Simulation summary

compound	symmetry	case	method	remark	result
t-tellurium	-	Ru_i defect	r2SCAN+rVV10 with HSE06 band edges	an unsure finite-size correction; a lower state may be missing; a charge may not be stable; such peaks were too low in GaN; this method missed its lab check on levels	peak photon energy emitted if hole capture by the 0 charge state is radiative 0.32 eV
a single Zn adatom on one layer of pseudomorphic Zn on Cu(100)	-	-	DFT (PBEsol)	not checked against measurements; the added element's arrangement is assumed	E_a for hopping along the fast-diffusion direction 0.242 eV; activation energy for adatom exchange with a surface atom 0.159 eV
elementary step AlH* → Al* + H* on the Al-terminated (100) surface of RuAl	-	-	rev-vdW-DF2	this method missed its lab check	activation energy (E_a) relative to the adsorbed reactant state 0.68 eV
AlN(0001) slab in which three of every four top aluminum atoms carry NH2 and the fourth carries NH3	-	reaction NH2* + BuPO3H2 → O2P(OH)Bu* + NH3 (BuPO3H2 = butylphosphonic acid), 1.00 nm² periodic slab, gas held at 10 Pa	transition-state theory on HSE06-D3(BJ)//r2SCAN+rVV10	r2SCAN+rVV10 missed its lab check on sticking probabilities; a higher saddle may lie on the way; the polar slab has an unscreened field; with estimated vibrations	base-10 logarithm of the unimolecular rate constant from the adsorbed state in s⁻¹ at 250 °C -15.0
Pt_2 on single-layer WSe2	-	unreacted with the surface	r2SCAN+rVV10	this method missed its lab check; the flat form isn't level	energy of the heaped or upright form less the flat-lying form 0.17 eV
decomposition of surface-bound CH3C(CH2)OH to surface-bound CH3C(CH)OH and hydrogen adatom on Mo(110)	-	-	optB88-vdW//rev-vdW-DF2	the same calculation in rev-vdW-DF2 missed its lab check	activation energy (E_a) relative to the adsorbed reactant state 0.45 eV; transition-state energy referenced to the vapour-phase reactant -1.37 eV
Pd	Fm-3m	Cl migration by the interstitial mechanism, at the highest saddle for diffusion in three dimensions, Cl next to 7 Pd	r2SCAN meta-GGA	run without spin, though r2SCAN would give the crystal moments; rough, from a coarse k-mesh	defect relaxation volume 25.9 Å3
amorphous In-Ga-Zn-O (In:Ga:Zn = 4:1:1)	-	In atom (bonded to 5 O; 3.50 Å from the defect) at an O vacancy holding one H (charge +1; as H on metal; the missing O was bonded to 4 In; nearest metals In at 2.0 Å, In at 2.1 Å, In at 2.2 Å, In at 2.8 Å and In at 3.7 Å)	LAK on r2SCAN geometries	such values missed their lab check, which had only other elements; a learned potential made the glass	¹¹⁵In quadrupolar coupling constant C_Q 155 MHz
Gd-substituted wurtzite Ga0.75Sc0.25N (4.17% cation-site substitution)	-	zero stress, one Ga34Sc12Gd2N48 SQS supercell, best unconstrained minimum-energy path found for switching 48 f.u.	HSE06 on r2SCAN+rVV10 geometries	4f levels left out	calculated electronic band gap (at the transition state) 3.18 eV
F on O's site in a stack of orthorhombic Hf0.5Zr0.5O2 between TiN(111) electrodes with 5.6 more O per nm²	-	7.1 Å from the electrode's outer plane at interface 1, in the orthorhombic Hf0.5Zr0.5O2, at a site bonded to 2 Hf + 1 Zr, 6.3×10¹³ per cm²	r2SCAN meta-GGA	one site in one model; not checked against measurements	defect formation energy, E_F set by the metal electrode, μ from the total energies of the F2 and O2 molecules 0.86 eV
rock-salt yttrium monobismuthide	No. 225	r²SCAN geometry	HSE06 hybrid DFT	without dispersion, so weakly bound layers or chains may lie too far apart	v_F (Fermi-surface average) 7.48 ×10⁵ m/s
β-trisilicon tetranitride	-	P_Si defect, charge-state-specific ground-state geometry	r2SCAN meta-GGA	not checked against measurements	trace of the relaxation volume tensor for q = -1, E_F at the VBM 2.2 Å3; V_rel (q = -1, E_F = CBM) -0.1 Å3; ∂E^f/∂ε_biax, (001) plane, tensile ε > 0, q = -1, E_F = VBM -165 meV/%; strain derivative of the defect formation energy for uniaxial stress along [100] (tensile strain positive), charge state -1, E_F at the VBM, minimum over defect orientations -78 meV/%; max ∂E_form/∂ε for [100] uniaxial stress, tension positive, maximum taken over orientations, charge state q = -1, ε_F = VBM 3 meV/%